{"compound": "MgCoGa₂", "space_group": "No. 14", "system": "(010) surface, 3.6 Å thin film", "method": "GGA-PBEsol", "E_surf [J m-2]": 1.35}
{"compound": "Zr3NbFe4P4", "space_group": "Pm", "method": "HSE", "E_f [eV atom⁻¹]": -0.70}
{"compound": "AgIn8", "space_group": "I4/mmm", "system": "(100) surface, 14.7 Å film", "method": "HSE", "remark": "doubtful", "mean density of states in a window of roughly ±0.2 eV centred on EF [states/eV per atom]": 0.367}
{"compound": "CoVO₄", "space_group": "No. 12", "method": "r²SCAN+rVV10", "theoretical band gap Eg [eV]": 1.28}
{"compound": "Zr₂NbMoS₈", "space_group": "No. 44", "system": "neutral V_S center (site 1 of 4), 24-site supercell", "method": "r²SCAN+rVV10", "average outward movement of the atoms coordinating the defect site [Å]": 0.116, "maximum host-atom displacement [Å]": 0.521}
{"compound": "Ag₂MnAlS₄", "space_group": "No. 82", "system": "neutral V_Ag center (site 2 of 2), 32-site supercell", "method": "HSE", "electron spin polarization in an energy window around EF [%]": 98.13, "total spin moment ms of the cell [μB]": 15, "largest local magnetic moment (spin contribution) [μB]": 4.168}
{"compound": "HfZr2Co3", "space_group": "P-3m1", "method": "HSE", "theoretical band gap Eg [eV]": 0.00}
{"compound": "MgMnPd₁₄", "space_group": "No. 123", "system": "neutral V_Pd center (site 5 of 5), 32 atoms per supercell, pure elements as reference", "method": "r²SCAN", "formation energy [eV]": 1.41}